a-Al<sub>23.7</sub>Si<sub>15.2</sub>O<sub>51.3</sub>N<sub>9.8</sub> | r2SCAN meta-GGA (remark: a learned potential made the glass) | static k value 7.79